r2SCAN+rVV10 run on FeSbSe (space group #14) finished: net magnetic moment μ = 0.0 μB/atom
r2SCAN+U run on Pb2BaF6 (space group #71) finished: E_form = -3.1 eV atom⁻¹
r2SCAN meta-GGA run on Na3BO4 (space group #14), (1 0 0)-oriented surface finished: surface formation energy = 0.5 J m⁻²
r2SCAN+rVV10 run on CrZn3CdON4 (space group #1) finished: V/N = 12 Å^3/atom
r2SCAN meta-GGA run on Sc2BeSiO6 (space group #14) finished: shear modulus = 111 GPa, Young's modulus of elasticity = 287 GPa
r2SCAN meta-GGA run on CuAlZrSiN4 (space group Pc) finished: volumetric mass density = 4.85 g/cm³, formation energy with respect to competing phases = 142 meV/atom, E_coh = 5.79 eV atom⁻¹
HSE06 hybrid DFT run on BiMn3IO24Se7 (space group #1) finished: calculated direct gap E_g^dir = 2.08 eV, volumetric mass density = 4.19 g/cm³, formation energy with respect to competing phases = 40 meV/atom
the study of a defect (r2SCAN, against HSE06's band edges) run on Ga3RbO5 (space group #33), H in an interstitial position finished: defect formation energy E_f (E_F at midgap, most favorable chemical potentials) = -0.50 eV
r2SCAN meta-GGA run on Mg5Rh2Pt4Tl (space group P4/mmm), (110) surface (remark: on (110), with the saddle 0.80 eV below the gas) finished: activation barrier E_a for dissociative adsorption of H2S(g) calculated with the r2SCAN functional = 0.00 eV
r2SCAN meta-GGA run on SrLaAlO4 (space group I4mm) finished: shear modulus = 90 GPa, Young's modulus of elasticity = 228 GPa
r2SCAN meta-GGA run on WTa27ZnSi8N40 (space group #156) finished: volumetric mass density = 11.65 g/cm³, formation energy with respect to competing phases = 62 meV/atom, E_coh = 7.13 eV atom⁻¹, total density of states (TDOS) at E_F = 0.05 per eV per atom
r2SCAN+rVV10 run on Pa2GeO6 (space group P-1) finished: V/N = 14 Å^3/atom